Computed values

compound, symmetry, system, theory, remark, result
amorphous In-Ga oxide (In:Ga = 1:1), -, "Ga atom (bonded to 4 O; 3.89 Å from the defect) at interstitial H (charge -1; as a hydroxyl; nearest metals Ga at 2.4 Å, In at 2.7 Å, In at 2.8 Å, Ga at 3.0 Å and Ga at 3.1 Å)", HSE06 on r²SCAN geometries, "such values missed their lab check; a learned potential made the glass; it may ionize in a larger cell; metals trap two of the electrons, and in HSE06 such forms are almost never as stable as charge +1", nuclear quadrupole coupling constant C_Q of ⁷¹Ga -21.0 MHz
dinickel silicide (Ni2Si), "Pnma, No. 62", "unsupported (001) film with a thickness of 1.05 nm, made, 18 atomic planes, both surfaces ending in Ni 0.64 Å above the adjacent Si plane as cut, current in the [010] direction at 300 K, from atomic-sphere projections", DFT (r2SCAN), -, "ballistic conductance projected onto layer 7 from the top (Ni), normalised to the total 8.8 %; ballistic conductance projected onto layer 8 from the top (Si), normalised to the total 1.1 %; ballistic conductance projected onto layer 9 from the top (Ni), normalised to the total 8.4 %"
bare Cu(111), -, "O atom (in C11H10Co2O5; bonded to C; O-C 1.16 Å; one of 4 alike) of the adsorbed product of the step CCTBA → CO* + C11H10Co2O5* (CCTBA dissociates at its Co-C bond), coverage 1.14 per nm²", PBEsol ΔSCF on r²SCAN+rVV10 geometries, "its lab check passed, but had no case like this; the product may have lower forms", "EB(O 1s) (EF = 0, calibrated to one experimental line) 531.92 eV"
a free-standing (111) film of 5 cation layers cut from polar orthorhombic (Pca21) Hf0.5Zr0.5O2, -, "polar axis c, Hf and Zr in alternate planes, with 4 × (O added as a peroxide) on each face per 45 Å² cell", r²SCAN on r²SCAN+rVV10 geometries, not checked against measurements, vacuum level (VL) offset of the +P face with respect to the −P face -1.13 eV
Al(CH3CH(CH2)CH3)(Me-amd)* → Al(CH3CH(CH2)CH3)* + Me-amd* on the Al/Ru-terminated RuAl(110) surface, -, "Me-amd: N,N'-dimethylacetamidinate", r²SCAN+rVV10//rev-vdW-DF2, this method puts whole depositions too far uphill; the slab's lower magnetic state isn't used, reaction energy for separately adsorbed reactants and products 0.13 eV
amorphous InGaZnO4 with 6.9 OH per nm², -, "surface O atom (bonded to Ga and In, and to Ta of the adsorbate; 0.4 Å below the adsorbate-free surface's top heavy atom) beside the adsorbed product of the step O-H* + O-Ta(NtBu)(NEt2)2* → (O)2Ta(NtBu)(NEt2)* + HNEt2 (earlier: Ta(NtBu)(NEt2)3 binds at O-H and loses NEt2 as HNEt2), coverage 0.86 per nm²", r²SCAN+rVV10, "one small patch, and a learned potential made the glass; the surface is metastable, as it has a lower form; the product may have lower forms", bond length d(O-Ga) 1.94 Å; bond length d(O-In) 2.09 Å; d(O–Ta_ads) 2.02 Å
surface reaction SiClN(CH3)2_ads → N(CH3)2_ads + SiCl_ads at the Co/Si-terminated (110) surface of CoSi2, -, -, harmonic transition-state theory on rev-vdW-DF2, this method missed its lab check on barriers, "lg(k_fwd/s⁻¹) at 200 °C 8.4; lg(k_fwd/s⁻¹) at 300 °C 9.3; lg(k_fwd/s⁻¹) at 400 °C 9.9; log10 of the reverse rate constant in s⁻¹ at 300 °C, per site at unit coverages 3.2"
wurtzite ZnO, P63mc, "Si on O's site, in the growth that favours it most, with chemical potentials relative to the elements of -2.73 eV for Si and -3.28 eV for O", r²SCAN with HSE06 band edges, not checked against measurements, energy of formation for net charge +2 with the electron chemical potential at the VBM 0.61 eV